First-principles data

Within r2SCAN with HSE06 band edges, an oxygen monovacancy in GeO5Sr3 (P4/ncc) (Wyckoff site 4c, atomic coordinates 0.25, 0.25, 0.29) (remark: further charges may be stable) is found to have an E_ZPL (hole capture, initial charge +1) of 2.90 eV, a lattice relaxation energy for hole capture by the +1 charge state of 1.09 eV, a ⟨ħω⟩ (h⁺ capture, initial q = +1) of 40 meV, a lower-bound Huang-Rhys factor for capture of a hole by the defect with charge +1 of 27.2, a classical nonradiative hole-trapping barrier (defect charge +1 before capture) of 0.75 eV and a PL band maximum ħω_max for radiative capture of a VBM hole in charge state +1 of 1.81 eV.
A germanium–oxygen defect pair (Ge_Ga–O_i) in beta-Ga2O3 was studied in r2SCAN, where its transition level ε(+/2+) measured from the VBM equals 0.12 eV and its transition level ε(-/+) measured from the VBM equals 1.75 eV.
Within r2SCAN+U, a statistically disordered mixed crystal of Ti0.75V0.25O2 (Pmma) is found to have a site-averaged size of the atomic-sphere spin moment on vanadium of 0.79 Bohr magnetons.
Within r2SCAN, an AuNi3Si6(10-11) slab (R-3m) (top layer Si, then Si, Ni and Au) is found to have a work function of 4.9 eV.
Within HSE06, a half-Heusler DyPtSb(311) slab (top layer a half-occupied layer of Dy, then Pt, from the bulk band edges) (remark: 4f levels left out) is found to have a VBM depth below vacuum of 3.5 eV.
Within r2SCAN with HSE06 band edges, a substitutional vanadium impurity at the zinc site in SSeZn2 (P-4m2) is found to have an E_ZPL (hole capture, initial charge 0) of 1.55 eV, a lattice relaxation energy for hole capture by the 0 charge state of 0.44 eV, a ⟨ħω⟩ (h⁺ capture, initial q = 0) of 28 meV, a lower-bound Huang-Rhys factor for capture of a hole by the defect with charge 0 of 15.6, a classical nonradiative hole-trapping barrier (defect charge 0 before capture) of 0.70 eV and a PL band maximum ħω_max for radiative capture of a VBM hole in charge state 0 of 1.11 eV.
Within HSE06, cadmium on the cesium site in CsNiCl3-type Br3CdCs is found to have a transition level ε(0/+) measured from the VBM of 2.49 eV, a transition level ε(0/+) measured down from the CBM of 1.63 eV, a transition level ε(-/0) measured from the VBM of 2.56 eV and a transition level ε(-/0) measured down from the CBM of 1.56 eV.
Within HSE06, a carbon–strontium defect pair (C_O–Sr_Zr) in monoclinic O2Zr (remark: C_O–Sr_Zr(+4) is lower with its parts further apart; the host may rearrange around C_O–Sr_Zr(+4); C_O–Sr_Zr(+4) may not be converged; C_O(+6) may not be converged) is found to have a pair binding energy (isolated defects minus complex) for (C_O-Sr_Zr)^4+ formed from C_O^6+ + Sr_Zr^2- of 2.77 eV.
a Cu2MgSnTe4(110) slab (I-42m) (top layer MgSnTe2, then Cu2Te2, from the bulk band edges) was studied in HSE06, where its EA equals 4.5 eV.
The (001) surface of Rb2Se5 (P212121) (ending in Rb over Se, from the bulk band edges) was studied in r2SCAN+rVV10, where its EA equals 2.7 eV.
Within r2SCAN with HSE06 band edges, phosphorus on the aluminum site in AlGa7P8 (F-43m) is found to have a number of unpaired spins in charge state +2 of 0.00, a number of unpaired spins in charge state +1 of 1, a number of unpaired spins in charge state 0 of 0.00 and a number of unpaired spins in charge state -1 of 1.
Within r2SCAN, a neutral indium monovacancy in blue gold (AuIn2) (in the indium-rich limit) is found to have a ΔEf without atomic relaxation of 1.21 eV.
A fluorine–vacancy defect pair (F_O–V_O) in sinoite (N2OSi2) was studied in r2SCAN, where its pair binding energy (isolated defects minus complex) for (F_O-V_O)^3+ formed from F_O^+ + V_O^2+ equals -0.89 eV, its pair binding energy (isolated defects minus complex) for (F_O-V_O)^+ formed from F_O^+ + V_O^0 equals 0.02 eV, its pair binding energy (isolated defects minus complex) for (F_O-V_O)^- formed from F_O^- + V_O^0 equals 0.10 eV and its pair binding energy (isolated defects minus complex) for (F_O-V_O)^2- formed from F_O^- + V_O^- equals -0.14 eV.
Within r2SCAN with HSE06 band edges, Cl on O's site in In(SeO3)(OH) (P-1) (site 2i at 0.35 0.88 0.31) is found to have a number of unpaired spins in charge state +1 of 0.00, a number of unpaired spins in charge state 0 of 1 and a number of unpaired spins in charge state -1 of 0.00.
A (110)-oriented surface of gugiaite (BeCa2O7Si2) (top layer SiO, then 2 O, from the bulk band edges) was studied in r2SCAN, where its VBM depth below vacuum equals 7.5 eV.
A copper monovacancy in wurtzite-stannite Cu2GeHgS4 (at the chemical potential limit most favorable to the defect) was studied in r2SCAN with HSE06 band edges, where its formation energy (charge 0, Fermi level at VBM) equals 0.80 eV and its formation energy (charge -1, Fermi level at VBM) equals 0.85 eV.
an AgTe4Y5(001) slab (I4/m) (top layer AgTe4Y5, then AgTe4Y5) was studied in r2SCAN+rVV10, where its γ_surf equals 0.7 J/m².
Within DD-RSH-CAM, Li on Zn's site in BaLa2ZnS5 (I4/mcm) is found to have a transition level ε(-/+) measured from the VBM of 0.49 eV and a transition level ε(-/+) measured down from the CBM of 2.14 eV.
Within r2SCAN, a CaS4Sc2(001) slab (Pnma) (top layer S, then CaS, from the bulk band edges) is found to have an EA of 4.3 eV.
Within r2SCAN with HSE06 band edges, an oxygen monovacancy in O8P2SrZr (P-1) (Wyckoff position 2i (0.31, 0.9, 0.58)) (remark: further charges may be stable) is found to have a transition level ε(0/2+) measured from the VBM of 3.07 eV and a transition level ε(0/2+) measured down from the CBM of 3.03 eV.
A sulfur monovacancy in 1T-HfS2 (at the chemical potential limit most favorable to the defect) was studied in r2SCAN+rVV10 with HSE06 band edges (remark: further charges may be stable), where its formation energy (charge +2, Fermi level at VBM) equals -0.93 eV, its formation energy (charge +1, Fermi level at VBM) equals 0.83 eV and its formation energy (charge 0, Fermi level at VBM) equals 2.67 eV.
Within HSE06, an α-B6O(01-12) slab (top layer B, then 2 B, from the bulk band edges) is found to have an EA of 3.4 eV.
Within HSE06, an Ag2BaS4Si(001) slab (I222) (top layer Ag, then 2 S, from the bulk band edges) is found to have a VBM depth below vacuum of 5.2 eV.
Within r2SCAN+rVV10, an AgAlSTe(010) slab (Cc) (top layer Ag, then Te) is found to have a γ_surf of 0.5 J/m².
Within r2SCAN, an Ag2F6Pd(001) slab (P4_2/mnm) (top layer Ag, then 2 F, from the bulk band edges) is found to have a VBM depth below vacuum of 6.2 eV.
A substitutional thulium impurity at the tungsten site in 2H-Te2W was studied in r2SCAN+rVV10 with HSE06 band edges (remark: further charges may be stable; 4f levels left out), where its transition level ε(0/+) measured from the VBM equals 0.11 eV, its transition level ε(0/+) measured down from the CBM equals 1.13 eV, its transition level ε(-/0) measured from the VBM equals 0.42 eV and its transition level ε(-/0) measured down from the CBM equals 0.82 eV.
H6Na2O6Ru (P-3) was studied in r2SCAN+rVV10, where its calculated 1L band gap equals 1.07 eV and its calculated smallest direct gap of the isolated layer equals 1.08 eV.
Within r2SCAN, a P3Ti4(110) slab (I-43d) (top layer a half-occupied layer of P, then TiP) is found to have an average surface stress (fxx + fyy)/2 (positive in tension) of 1.2 N/m.
Within HSE06, S on F's site in perovskite KMgF3 (Pm-3m) (remark: further charges may be stable) is found to have a transition level ε(-/0) measured from the VBM of 5.27 eV and a transition level ε(-/0) measured down from the CBM of 4.34 eV.
Within r2SCAN+rVV10, CoRhSi2Sr2 (P-4m2) is found to have a cell volume per atom of 23 Å^3/atom.
Within r2SCAN with HSE06 band edges, hydrogen in an interstitial position in scheelite-type CrO4Sr is found to have an E_ZPL (hole capture, initial charge 0) of 2.61 eV, a lattice relaxation energy for hole capture by the 0 charge state of 0.92 eV, a PL band maximum ħω_max for radiative capture of a VBM hole in charge state 0 of 1.68 eV and a luminescence band width at 300 K for capture of a hole by the defect with charge 0 of 0.67 eV.
Within r2SCAN, a LiO2Tb(011) slab (Pnma) (top layer O, then Li) is found to have a displacement of surface oxygen atoms away from the middle of the slab of -0.16 Å.